DFT results

compound	space group	system	theory	remark	bulk modulus [GPa]
tetragonal K2CrH5	P4/mmm	-	PET-OMat-S (machine-learned potential)	not the ground state	20
hexagonal SrPt3In2	P6/mmm	-	HISS	-	120
tetragonal La2InGe	P4/mmm	-	DFT-PBEsol	-	61
ZrInSi2	P4/mmm	-	DFT-PBEsol	-	108
tetragonal Bi2O2Se (bismuth oxyselenide)	I4/mmm	external pressure of 10 GPa	DFT-PBEsol	-	135
tetragonal Y3Fe2Cd	P4/mmm	-	DFT (r2SCAN)	doubtful: it relaxed to a cell whose proportions differ from the given one's by over 8%	60
trigonal MgBe2As2	P-3m1	-	PET-OMAD-S (machine-learned potential)	-	78
cubic ordered Ba0.5Sr0.5NiO3	Fm-3m	-	PET-OMat-S (machine-learned potential)	-	106
tetragonal VW2B2	P4/mbm	-	DFT-PBEsol	-	335
tetragonal B5N2P2As	I-4m2	-	MACE-MPA-0 (machine-learned potential)	-	190
orthorhombic MgYGaO4	Imma	-	DFT-PBEsol	-	154
K4CdAs2	R-3m	-	PET-OMAD-S (machine-learned potential)	-	15